Computed values

formula & system & method & remark & result \\
\hline
amorphous phase of In-Ga-Zn-O with 2:2:1 cation stoichiometry & O atom (neighbours Ga at 1.88 Å (which has 4 O), In at 2.09 Å (5 O), In at 2.18 Å (6 O)), defect-free, melt-quenched sample 1 & r²SCAN & not checked against measurements; a learned potential made the glass & O 1s binding energy shift without final-state effects, relative to the O average in the defect-free film 0.24 eV \\
a single Mo adatom on Ta(110) with In in a quarter of its top layer & - & r²SCAN+rVV10 & this method missed its lab check on metal adatoms; the added element's arrangement is assumed & adsorption energy relative to the free atom (negative = bound) -4.197 eV \\
gas-phase reaction La(acac)3 → La(acac)2 + acac & acac: acetylacetonato & a collision-limit estimate on ωB97M-V//PBE0-D3(BJ) & not checked against measurements & log10 of an upper bound on the high-pressure rate constant in s⁻¹ at 200 °C -34.7; log10 of an upper bound on the high-pressure rate constant in s⁻¹ at 300 °C -25.0; log10 of an upper bound on the high-pressure rate constant in s⁻¹ at 400 °C -18.2 \\
neutral Ti atom interacting with a neutral Zn atom in vacuum & lowest of the calculated electronic states & scalar-relativistic r²SCAN & - & ΔE from the lowest to the next-lowest electronic configuration found at R = 0.2 Å 0.31 eV; ΔE from the lowest to the next-lowest electronic configuration found at R = 0.35 Å 0.01 eV; ΔE from the lowest to the next-lowest electronic configuration found at R = 0.4 Å 0.91 eV; ΔE from the lowest to the next-lowest electronic configuration found at R = 0.45 Å 0.47 eV; ΔE from the lowest to the next-lowest electronic configuration found at R = 0.5 Å 0.01 eV; ΔE from the lowest to the next-lowest electronic configuration found at R = 1.2 Å 0.50 eV \\